DFT results

[PBEsol] Y2Co2Ga (Cmmm), (100) surface, 5.6 Å film: electronic density of states near the Fermi level (within about 0.2 eV) = 1.024 states/eV per atom, spin polarisation of the electronic states near the Fermi level = -23.44 %, largest local spin magnetic moment μ_spin = 0.755 Bohr magnetons